half-Heusler LuNiSb by PBE => net magnetic moment 0.00 μB/atom
zinc aluminate spinel (#227) by r2SCAN => net magnetic moment 0.00 μB/atom
AuBiTe2 (#194) by r2SCAN+rVV10 => net magnetic moment 0.00 μB/atom
Ag2BaPbS3 (#10) by HSE06 => net magnetic moment 0.00 μB/atom
actinium oxybromide (#129) by r2SCAN => net magnetic moment 0.00 μB/atom
vanadium(II) oxide (#59) by r2SCAN+rVV10 => net magnetic moment 0.00 μB/atom
BiNaO2 (#15) by r2SCANh => net magnetic moment 0.00 μB/atom
Ni8O9 (C2/m) by r2SCAN+U (remark: the magnetic order is undecided) => net magnetic moment 0.12 μB/atom
Cs2F12K2Ti3 (#166) by r2SCAN+U (remark: the magnetic order is undecided) => net magnetic moment 0.21 μB/atom
Hg3O7Sr4 (#166) by r2SCAN => net magnetic moment 0.00 μB/atom
NaMnCl4 (P21/c) by r2SCAN+U+rVV10 => net magnetic moment 0.67 μB/atom
rock-salt cerium monophosphide by PBE => net magnetic moment 0.30 μB/atom
Ge9Li10Mn8Ni9 (#44) by r2SCAN => net magnetic moment 0.87 μB/atom
GeO6ThTi (#8) by r2SCAN => net magnetic moment 0.00 μB/atom
K2S2 (P-62m) by r2SCAN+rVV10 => net magnetic moment 0.00 μB/atom
ScInF6 (Imma) by r2SCAN => net magnetic moment 0.00 μB/atom
Sr2MnGaO5 (P4/mmm) by r2SCAN+U => net magnetic moment 0.00 μB/atom
Cs3Nb4Se12 (#8) by r2SCAN+rVV10 => net magnetic moment 0.00 μB/atom
BrFMn (#31) by r2SCAN+U+rVV10 => net magnetic moment 0.00 μB/atom
NiVO3 (I4mm) by r2SCAN => net magnetic moment 0.00 μB/atom
Cl6Mn2V (#162) by PBE => net magnetic moment 0.78 μB/atom
Al2K2O9V2 (#164) by r2SCAN+U => net magnetic moment 0.00 μB/atom
Mg3NiSiY (#63) by PBE => net magnetic moment 0.00 μB/atom
B9C2N9 (#156) by r2SCAN => net magnetic moment 0.00 μB/atom